{"compound": "hexagonal ZrC", "space_group": "P6_3/mmc, hexagonal", "system": "at 10 gigapascals", "method": "r²SCAN", "DOS at the Fermi level [states/eV per atom]": 0.143}
{"compound": "zinc blende SnGe", "system": "at 3 gigapascals", "method": "GGA-PBE", "DOS at the Fermi level [states/eV per atom]": 0.023}
{"compound": "tetragonal Pb2HfNbO6", "space_group": "P4/mmm, tetragonal", "system": "ε_[001] = +1%, uniaxial", "method": "GGA-PBE", "DOS at the Fermi level [states/eV per atom]": 0.393}
{"compound": "TiMo", "space_group": "Cmmm", "system": "at 16 GPa", "method": "PBEsol+SOC", "DOS at the Fermi level [states/eV per atom]": 1.052, "Fermi-surface average of v_F [10⁵ m/s]": 4.867}